DFT results

At the PBEsol on r2SCAN geometries level, interstitial Bi in amorphous Ru₅₀Zr₅₀ (starting positions at the largest voids, after relaxation, mean over sites) (remark: not checked against measurements; a learned potential made the glass) shows an E_sol vs. bulk Bi of 0.38 eV and a transition-state solution energy for the easiest hop, relative to bulk bismuth of 1.75 eV. According to RPBE//r2SCAN+rVV10, the etch step (*Ge)GeF3 + HF(g) → *GeH + GeF4(g) (HF breaking the last Ge-Ge back bond; once the site has reacted with 2 F2) on F-terminated Ge(110) (one F per surface Ge atom) (1.36 nm² surface cell) (remark: not checked against measurements) has an adsorption energy ΔE_ads of the unreacted species (more negative = more strongly bound) of 0.02 eV.